{"compound": "Ru3NbTa2", "space_group": "P4/mmm, tetragonal", "system": "-1% biaxial strain in the (001) plane", "method": "PET-OMAD-S (machine-learned potential)", "energy relative to the unstrained cell [meV/atom]": 1.728, "mean in-plane stress, positive in tension [GPa]": -1.894}